GaInTeS in Cm, Cm configuration, 50% heteroatomic pairs
functional: HSE06+D3
total energy minus that of the Pm configuration in which 100% of pairs are unlike: 29.96 meV per atom